First-principles data

polar orthorhombic Hf0.5Zr0.5O2 (space group 29) with cation-site Ca at 3.12% and compensating O vacancies on 1.56% of the O sublattice, σ = 0, single SQS configuration, Zr16Hf15CaO63 / DFT (LDA) (remark: not checked against measurements) / bulk modulus (Voigt–Reuss–Hill average) 227 GPa / isotropic aggregate shear modulus, (GV + GR)/2 107 GPa
polar orthorhombic ZrO2 (space group 29) with cation-site Cr at 6.25% and compensating O vacancies on 1.56% of the O sublattice, σ = 0, single SQS configuration, Zr30Cr2O63 / DFT (LDA) (remark: not checked against measurements) / bulk modulus (Voigt–Reuss–Hill average) 216 GPa / isotropic aggregate shear modulus, (GV + GR)/2 100 GPa
monoclinic (P21/c) HfO2 with Al on 6.25% of the cation sites, Ti on 3.12% of the cation sites and compensating vacancies on 1.56% of the O sites, stress-free, one quasi-random Hf29Al2TiO63 cell / r2SCAN+rVV10 (remark: not checked against measurements) / bulk modulus (Voigt–Reuss–Hill average) 204 GPa / isotropic aggregate shear modulus, (GV + GR)/2 90 GPa
polar orthorhombic HfO2 doped with 6.25% Ce (cation-site basis), dopant-ordered by filling adjacent cation planes perpendicular to the Pca2_1 c axis in turn, Hf30Ce2O64 cell at its equilibrium lattice parameters / hybrid DFT (HSE06) (remark: not checked against measurements) / bulk modulus (Voigt–Reuss–Hill average) 217 GPa / isotropic aggregate shear modulus, (GV + GR)/2 113 GPa
Al-doped, O-deficient Pca2_1 HfO2 with Al on 6.25% of cation sites and O vacancies on 1.56% (charge-compensating) plus 1.56% (uncompensated) of the O sites, σ = 0, single SQS configuration, Hf30Al2O62 / DFT (r2SCAN) (remark: not checked against measurements) / bulk modulus (Voigt–Reuss–Hill average) 196 GPa / isotropic aggregate shear modulus, (GV + GR)/2 95 GPa
t-phase HfO2 (space group P42/nmc) with 12.5 cation% Y and 12.5 cation% Nb, σ = 0, single SQS configuration, Hf24Y4Nb4O64 / r2SCAN+rVV10 (remark: not checked against measurements; the tetragonal cell is distorted, and is tetragonal only on average) / bulk modulus (Voigt–Reuss–Hill average) 203 GPa / isotropic aggregate shear modulus, (GV + GR)/2 63 GPa
tetragonal (P42/nmc) HfO2 with Sc on 12.5% of the cation sites and Ta on 12.5% of the cation sites, stress-free, one quasi-random Hf24Sc4Ta4O64 cell / r2SCAN+rVV10 (remark: not checked against measurements; the tetragonal cell is distorted, and is tetragonal only on average) / bulk modulus (Voigt–Reuss–Hill average) 189 GPa / isotropic aggregate shear modulus, (GV + GR)/2 61 GPa
polar orthorhombic HfO2 (space group 29) with cation-site Bi at 12.5% and compensating O vacancies on 3.12% of the O sublattice, σ = 0, single SQS configuration, Hf28Bi4O62 / DFT (r2SCAN) (remark: not checked against measurements) / bulk modulus (Voigt–Reuss–Hill average) 174 GPa / isotropic aggregate shear modulus, (GV + GR)/2 87 GPa
polar orthorhombic ZrO2 (space group 29) with cation-site Cr at 12.5% and compensating O vacancies on 3.12% of the O sublattice, σ = 0, single SQS configuration, Zr28Cr4O62 / r2SCAN+rVV10 (remark: not checked against measurements) / bulk modulus (Voigt–Reuss–Hill average) 206 GPa / isotropic aggregate shear modulus, (GV + GR)/2 90 GPa
FE-phase HfO2 (Pca21) with [Sr] = 6.25% of cation sites, compensating [V_O] = 3.12% of O sites and the dopants filling consecutive cation c-planes one by one, Hf30Sr2O62 cell at its equilibrium lattice parameters / DFT (r2SCAN) (remark: not checked against measurements) / bulk modulus (Voigt–Reuss–Hill average) 202 GPa / isotropic aggregate shear modulus, (GV + GR)/2 99 GPa
polar orthorhombic HfO2 (space group 29) with cation-site Cr at 6.25% and compensating O vacancies on 1.56% of the O sublattice, σ = 0, single SQS configuration, Hf30Cr2O63 / r2SCAN+rVV10 (remark: not checked against measurements) / bulk modulus (Voigt–Reuss–Hill average) 216 GPa / isotropic aggregate shear modulus, (GV + GR)/2 111 GPa
HfO2 (polar orthorhombic, No. 29) doped with La and Ta on 12.5% and 12.5% of the cation sites respectively, σ = 0, single SQS configuration, Hf24La4Ta4O64 / DFT-PBEsol (remark: not checked against measurements; the polar phase is strongly distorted; uncertain, as one strain is very soft) / bulk modulus (Voigt–Reuss–Hill average) 144 GPa / isotropic aggregate shear modulus, (GV + GR)/2 67 GPa
polar orthorhombic (Pca21) ZrO2 with Mo on 12.5% of the cation sites and compensating vacancies on 6.25% of the cation sites, stress-free, one quasi-random Zr26Mo4O64 cell / DFT-PBEsol (remark: not checked against measurements; uncertain, as one strain is very soft) / bulk modulus (Voigt–Reuss–Hill average) 140 GPa / isotropic aggregate shear modulus, (GV + GR)/2 65 GPa
HfO2:Al,Y (P21/c monoclinic), Al on 6.25% and Y on 6.25% of cation sites, compensating vacancies on 3.12% of O sites, σ = 0, single SQS configuration, Hf28Al2Y2O62 / r2SCAN+rVV10 (remark: not checked against measurements) / bulk modulus (Voigt–Reuss–Hill average) 182 GPa / isotropic aggregate shear modulus, (GV + GR)/2 92 GPa
t-phase ZrO2 (space group P42/nmc) with 3.12 cation% Y and 3.12 cation% Nb, σ = 0, single SQS configuration, Zr30YNbO64 / r2SCAN+rVV10 (remark: not checked against measurements) / bulk modulus (Voigt–Reuss–Hill average) 192 GPa / isotropic aggregate shear modulus, (GV + GR)/2 72 GPa
polar orthorhombic (Pca21) HfO2 with Er on 18.8% of the cation sites and compensating vacancies on 4.69% of the O sites, stress-free, one quasi-random Hf26Er6O61 cell / hybrid DFT (HSE06) (remark: not checked against measurements; the polar phase is strongly distorted) / bulk modulus (Voigt–Reuss–Hill average) 204 GPa / isotropic aggregate shear modulus, (GV + GR)/2 90 GPa
polar orthorhombic (Pca21) HfO2 with Al on 3.12% of the cation sites, Gd on 3.12% of the cation sites and compensating vacancies on 1.56% of the O sites, stress-free, one quasi-random Hf30AlGdO63 cell / DFT-PBEsol (remark: not checked against measurements) / bulk modulus (Voigt–Reuss–Hill average) 204 GPa / isotropic aggregate shear modulus, (GV + GR)/2 101 GPa
tetragonal (P42/nmc) HfO2 with Be on 6.25% of the cation sites and compensating vacancies on 3.12% of the O sites, stress-free, one quasi-random Hf30Be2O62 cell / r2SCAN+rVV10 (remark: not checked against measurements; the tetragonal cell is distorted, and is tetragonal only on average) / bulk modulus (Voigt–Reuss–Hill average) 206 GPa / isotropic aggregate shear modulus, (GV + GR)/2 75 GPa
polar orthorhombic (Pca21) HfO2 with La on 12.5% of the cation sites, Ti on 6.25% of the cation sites and compensating vacancies on 3.12% of the O sites, stress-free, one quasi-random Hf26La4Ti2O62 cell / hybrid DFT (HSE06) (remark: not checked against measurements; the polar phase is strongly distorted; uncertain, as one strain is very soft) / bulk modulus (Voigt–Reuss–Hill average) 162 GPa / isotropic aggregate shear modulus, (GV + GR)/2 65 GPa
polar orthorhombic (Pca21) HfO2 with Y on 6.25% of the cation sites and F on 3.12% of the anion sites, stress-free, one quasi-random Hf30Y2O62F2 cell / hybrid DFT (HSE06) (remark: not checked against measurements) / bulk modulus (Voigt–Reuss–Hill average) 213 GPa / isotropic aggregate shear modulus, (GV + GR)/2 113 GPa
polar orthorhombic (Pca21) ZrO2 with Sc on 3.12% of the cation sites and Ta on 3.12% of the cation sites, stress-free, one quasi-random Zr30ScTaO64 cell / DFT (r2SCAN) (remark: not checked against measurements) / bulk modulus (Voigt–Reuss–Hill average) 203 GPa / isotropic aggregate shear modulus, (GV + GR)/2 106 GPa
polar orthorhombic ZrO2 (No. 29) with La on 12.5% of cation sites, filling adjacent cation planes perpendicular to the b axis one after another, and compensating vacancies on 3.12% of O sites, Zr28La4O62 cell at its equilibrium lattice parameters / r2SCAN+rVV10 (remark: not checked against measurements) / bulk modulus (Voigt–Reuss–Hill average) 190 GPa / isotropic aggregate shear modulus, (GV + GR)/2 83 GPa
polar orthorhombic Hf0.5Zr0.5O2 (space group 29) with cation-site La at 18.8% and compensating O vacancies on 4.69% of the O sublattice, σ = 0, single SQS configuration, Hf13Zr13La6O61 / DFT (LDA) (remark: not checked against measurements) / bulk modulus (Voigt–Reuss–Hill average) 199 GPa / isotropic aggregate shear modulus, (GV + GR)/2 83 GPa
polar orthorhombic HfO2 (space group 29) with cation-site Cd at 9.38% and compensating O vacancies on 4.69% of the O sublattice, σ = 0, single SQS configuration, Hf29Cd3O61 / r2SCAN+rVV10 (remark: not checked against measurements) / bulk modulus (Voigt–Reuss–Hill average) 211 GPa / isotropic aggregate shear modulus, (GV + GR)/2 87 GPa
polar orthorhombic Hf0.5Zr0.5O2 (space group 29) with cation-site Lu at 6.25% and compensating O vacancies on 1.56% of the O sublattice, σ = 0, single SQS configuration, Hf15Zr15Lu2O63 / r2SCAN+rVV10 (remark: not checked against measurements) / bulk modulus (Voigt–Reuss–Hill average) 217 GPa / isotropic aggregate shear modulus, (GV + GR)/2 107 GPa
Lu-doped m-ZrO2 (P21/c), 6.25 cat% Lu, with 1.56% compensating O vacancies, σ = 0, single SQS configuration, Zr30Lu2O63 / r2SCAN+rVV10 (remark: not checked against measurements) / bulk modulus (Voigt–Reuss–Hill average) 173 GPa / isotropic aggregate shear modulus, (GV + GR)/2 90 GPa
ZrO2 (Pca2₁) doped with Si at 3.12% of the cation sublattice, σ = 0, single SQS configuration, Zr31SiO64 / DFT (LDA) (remark: not checked against measurements) / bulk modulus (Voigt–Reuss–Hill average) 213 GPa / isotropic aggregate shear modulus, (GV + GR)/2 101 GPa
polar orthorhombic ZrO2 (space group 29) with cation-site Tm at 12.5% and compensating O vacancies on 3.12% of the O sublattice, σ = 0, single SQS configuration, Zr28Tm4O62 / DFT (r2SCAN) (remark: not checked against measurements; the polar phase is strongly distorted) / bulk modulus (Voigt–Reuss–Hill average) 201 GPa / isotropic aggregate shear modulus, (GV + GR)/2 79 GPa
tetragonal (P42/nmc) phase of ZrO2 doped with Yb on 18.8% of cation sites, with 4.69% of the O sites vacant for charge compensation, σ = 0, single SQS configuration, Zr26Yb6O61 / r2SCAN+rVV10 (remark: not checked against measurements; nearer to cubic than to tetragonal) / bulk modulus (Voigt–Reuss–Hill average) 171 GPa / isotropic aggregate shear modulus, (GV + GR)/2 64 GPa
polar orthorhombic ZrO2 (space group 29) with cation-site Gd at 6.25% and compensating O vacancies on 1.56% of the O sublattice, σ = 0, single SQS configuration, Zr30Gd2O63 / DFT (LDA) (remark: not checked against measurements) / bulk modulus (Voigt–Reuss–Hill average) 224 GPa / isotropic aggregate shear modulus, (GV + GR)/2 96 GPa
polar orthorhombic ZrO2 (space group 29) with cation-site Sr at 6.25% and compensating O vacancies on 3.12% of the O sublattice, σ = 0, single SQS configuration, Zr30Sr2O62 / hybrid DFT (HSE06) (remark: not checked against measurements) / bulk modulus (Voigt–Reuss–Hill average) 187 GPa / isotropic aggregate shear modulus, (GV + GR)/2 91 GPa
polar orthorhombic (Pca21) Hf0.5Zr0.5O2 with Ge on 6.25% of the cation sites and Ti on 6.25% of the cation sites, stress-free, one quasi-random Hf14Zr14Ge2Ti2O64 cell / DFT (LDA) (remark: not checked against measurements; uncertain, as one strain is very soft) / bulk modulus (Voigt–Reuss–Hill average) 200 GPa / isotropic aggregate shear modulus, (GV + GR)/2 100 GPa